Calculated properties

CoPtSi₄ (#123) by MACE-MPA-0 (machine-learned potential) -> GH 31.82 GPa, Hill Young's modulus EH 89.32 GPa, second-order elastic constant C11 207.1 GPa, second-order elastic constant C12 104.1 GPa, second-order elastic constant C13 142.1 GPa, second-order elastic constant C33 204.0 GPa